Calculations on a (100) film of Ti5Sn (about 8 Å thick) with r2SCAN meta-GGA yield a D(E) averaged from about 0.2 eV below to about 0.2 eV above E$_F$ of 1.147 states/eV per atom. With GGA-PBEsol, we obtain for the (10$\bar{1}$1) facet of Zn$_2$LaAs$_2$ [#164] (9.7 Å thick film) a D(E) averaged from about 0.2 eV below to about 0.2 eV above E$_F$ of 0.418 states/eV per atom. With r2SCAN meta-GGA, we obtain for the (110) facet of SnPdBa [#198] (10.0 Å thick film) a D(E) averaged from about 0.2 eV below to about 0.2 eV above E$_F$ of 0.431 states/eV per atom. With DFT-LDA, we obtain for a (010)-oriented film of Cu$_5$Pd$_6$Ta (t$_{film}$ ≈ 12 Å, surface ∥ parent {110}_tet, Au replacing the outermost Cu) a D(E) averaged from about 0.2 eV below to about 0.2 eV above E$_F$ of 0.356 states/eV per atom. Calculations on the (101) facet of AlTa$_2$ [#140] (13.9 Å thick film) with HSE06 hybrid DFT yield a D(E) averaged from about 0.2 eV below to about 0.2 eV above E$_F$ of 0.560 states/eV per atom. With GGA-PBEsol, we obtain for the (10-10) surface of Zr2N [P-3m1] (14.1 Å film) a D(E) averaged from about 0.2 eV below to about 0.2 eV above E$_F$ of 1.091 states/eV per atom. With r2SCAN meta-GGA, we obtain for the (110) facet of ZnCoMn$_2$ [#99] (8.0 Å thick film) a D(E) averaged from about 0.2 eV below to about 0.2 eV above E$_F$ of 0.776 states/eV per atom, a spin polarization ratio near the Fermi energy of 3.90 % and a largest local spin magnetic moment μ$_{spin}$ of 3.771 μ_B. With r2SCAN meta-GGA, we obtain for Sc5Au4In [P4/mmm] a D(E) averaged from about 0.2 eV below to about 0.2 eV above E$_F$ of 0.651 states/eV per atom. With r2SCAN+rVV10, we obtain for Hf$_2$Sb [#139] a D(E) averaged from about 0.2 eV below to about 0.2 eV above E$_F$ of 0.790 states/eV per atom and a ⟨v$_F$⟩ of 3.150 10⁵ m/s. Calculations on BaPt$_2$GeBi [#11] with r2SCAN meta-GGA yield a D(E) averaged from about 0.2 eV below to about 0.2 eV above E$_F$ of 0.352 states/eV per atom. Calculations on the (010) facet of MoVAs$_4$ [#8] (9.8 Å thick film) with DFT-LDA yield a D(E) averaged from about 0.2 eV below to about 0.2 eV above E$_F$ of 0.525 states/eV per atom. Calculations on the (110) facet of AlMg$_3$Sr$_4$ [#123] (14.3 Å thick film) with r2SCAN meta-GGA yield a D(E) averaged from about 0.2 eV below to about 0.2 eV above E$_F$ of 0.826 states/eV per atom. With r2SCAN meta-GGA, we obtain for the (110) facet of double perovskite OsYBa$_2$O$_6$ (11.8 Å thick film) (remark: not the ground state) a D(E) averaged from about 0.2 eV below to about 0.2 eV above E$_F$ of 0.207 states/eV per atom, a spin polarization ratio near the Fermi energy of -1.36 % and a largest local spin magnetic moment μ$_{spin}$ of 1.514 μ_B. Calculations on a two-dimensional structure of Ti$_3$Te$_2$ [#139] (1-layer slab) with HSE06+D3(BJ) yield a D(E) averaged from about 0.2 eV below to about 0.2 eV above E$_F$ of 0.443 states/eV per atom. Calculations on the (010) facet of AuLa$_4$Br$_5$ [#12] (8.1 Å thick film) with HSE06 hybrid DFT yield a D(E) averaged from about 0.2 eV below to about 0.2 eV above E$_F$ of 0.419 states/eV per atom. With HISS, we obtain for Al$_5$Ni$_2$RuTi$_2$ [#123] a D(E) averaged from about 0.2 eV below to about 0.2 eV above E$_F$ of 0.362 states/eV per atom. With r2SCAN+SOC, we obtain for the (100) facet of Sc$_3$CAs [#63] (7.1 Å thick film) a D(E) averaged from about 0.2 eV below to about 0.2 eV above E$_F$ of 0.734 states/eV per atom. With DFT-LDA, we obtain for Zr$_6$CO$_2$ [#162] a D(E) averaged from about 0.2 eV below to about 0.2 eV above E$_F$ of 0.933 states/eV per atom. Calculations on a (100)-oriented film of FeRuTi$_6$ (t$_{film}$ ≈ 11 Å, surface ∥ parent {110}_tet, Mn replacing the outermost Fe) with r2SCAN meta-GGA yield a D(E) averaged from about 0.2 eV below to about 0.2 eV above E$_F$ of 1.105 states/eV per atom. Calculations on a (100)-oriented film of Au$_8$Pd$_2$Y (roughly 7 angstroms thick, using the ordered phase's crystallographic axes, outermost gold atoms replaced by copper) with HISS (remark: doubtful) yield a D(E) averaged from about 0.2 eV below to about 0.2 eV above E$_F$ of 0.311 states/eV per atom. With MVS, we obtain for the (001) facet of rock salt NpS (10.8 Å thick film) a D(E) averaged from about 0.2 eV below to about 0.2 eV above E$_F$ of 0.775 states/eV per atom, a spin polarization ratio near the Fermi energy of 36.33 % and a largest local spin magnetic moment μ$_{spin}$ of 3.922 μ_B. With rev-vdW-DF2, we obtain for the (11$\bar{2}$0) facet of SrBa$_3$ [#187] (6.4 Å thick film) a D(E) averaged from about 0.2 eV below to about 0.2 eV above E$_F$ of 1.805 states/eV per atom. Calculations on Au$_4$PtSc$_5$ [#123] with MGGAC yield a D(E) averaged from about 0.2 eV below to about 0.2 eV above E$_F$ of 0.629 states/eV per atom. With r2SCAN+D3(BJ), we obtain for the (010) facet of AlGaAsSb [#8] (13.3 Å thick film) a D(E) averaged from about 0.2 eV below to about 0.2 eV above E$_F$ of 0.310 states/eV per atom.